Calculated properties

r²SCAN+SOC run on RhIn2 (space group Fm-3m), (111) surface, 10.9 Å film (remark: doubtful) finished: DOS near EF (about ±0.2 eV) = 0.498 states/eV per atom
HSE06 run on V-phase Sc2AlSi2 (100) surface, 13.1 Å film finished: DOS near EF (about ±0.2 eV) = 0.350 states/eV per atom
r2SCAN run on Mg3La3Pd2In (space group P-62m) finished: DOS near EF (about ±0.2 eV) = 0.585 states/eV per atom
PBEsol run on Nb6VPd (space group I4/mmm), (100) surface, 9.1 Å film finished: DOS near EF (about ±0.2 eV) = 1.104 states/eV per atom
HSE06 run on MgAg8Sn2 (110) surface (space group C2/m), 3.9 Å film finished: DOS near EF (about ±0.2 eV) = 0.346 states/eV per atom
SOGGA run on Zr2CoGe (space group P2_1/m) finished: DOS near EF (about ±0.2 eV) = 0.991 states/eV per atom
HSE06 run on LuCuAl (10-10) surface (space group P-62m), 12.1 Å film (remark: doubtful) finished: DOS near EF (about ±0.2 eV) = 0.457 states/eV per atom
optPBE-vdW run on CrCo5Ga4 (101) surface (space group P4/mmm), 8.3 Å film finished: DOS near EF (about ±0.2 eV) = 0.805 states/eV per atom, spin polarization near the Fermi level = 21.43 %, max. atomic spin moment ms = 1.408 μB
r²SCAN+SOC run on Ta2AuAl (100) surface (space group I4/mmm), 5.8 Å film finished: DOS near EF (about ±0.2 eV) = 0.799 states/eV per atom
r2SCAN run on HfZr2Ag, slab model of the (110) surface, about 9 Å thick, with Sc for the outermost Zr finished: DOS near EF (about ±0.2 eV) = 0.939 states/eV per atom
r2SCAN run on ScHfRuCo (110) surface (space group F-43m), 4.4 Å film finished: DOS near EF (about ±0.2 eV) = 0.672 states/eV per atom
vdW-DF3-opt2 run on Ca5Ga (110) surface (space group P4/mmm), 10.6 Å film finished: DOS near EF (about ±0.2 eV) = 1.060 states/eV per atom
HSE06 run on MgScS2 (10-10) surface (space group R-3m), 10.4 Å film finished: DOS near EF (about ±0.2 eV) = 0.196 states/eV per atom
PBEsol run on ZnAl3, (110) film, about 8 Å thick ({100} on the underlying cubic axes), with Ga for the outermost Al finished: DOS near EF (about ±0.2 eV) = 0.467 states/eV per atom
WC run on Sr2NiCu3Si2 (11-20) surface (space group P3m1), 8.1 Å film finished: DOS near EF (about ±0.2 eV) = 0.489 states/eV per atom
HSE06 run on Hf4In2BN (10-10) surface (space group P-3m1), 8.6 Å film finished: DOS near EF (about ±0.2 eV) = 0.436 states/eV per atom
r2SCAN run on Ta4SnC2As (space group P-6m2), (11-20) surface, 4.9 Å film finished: DOS near EF (about ±0.2 eV) = 0.515 states/eV per atom
LDA run on Au4Ag7Sb (100) surface (space group C2/m), 13.0 Å film finished: DOS near EF (about ±0.2 eV) = 0.268 states/eV per atom
PBEsol run on Ag3Al5 (space group P4/mmm) finished: DOS near EF (about ±0.2 eV) = 0.359 states/eV per atom
r2SCAN run on HfGa2 (space group Cmmm) finished: DOS near EF (about ±0.2 eV) = 0.287 states/eV per atom
r2SCAN run on In3Ga2PSb4 (space group R3m) finished: DOS near EF (about ±0.2 eV) = 0.067 states/eV per atom
AM05 run on NiAgF2 (11-20) surface (space group R-3m), 8.7 Å film (remark: doubtful) finished: DOS near EF (about ±0.2 eV) = 0.327 states/eV per atom, spin polarization near the Fermi level = -71.13 %
r2SCAN run on BaCaSb (100) surface (space group P4/nmm), 7.4 Å film finished: DOS near EF (about ±0.2 eV) = 0.998 states/eV per atom
HSE06 run on AgCu3Ni2Sn2 (11-20) surface (space group R-3m), 8.6 Å film finished: DOS near EF (about ±0.2 eV) = 0.312 states/eV per atom